First-principles data

Q: What does r²SCAN give for the silver zinc manganese selenide AgZn2MnSe4 [#121]?
A: The highest phonon frequency is 257 cm-1, the mean phonon frequency is 139 cm-1, the Debye temperature of the mean phonon frequency is 267 K, the widest phonon gap is 17 cm-1, the zero point energy is 25.9 meV/atom and the isochoric specific heat at 298 K is 0.313 J/(g K).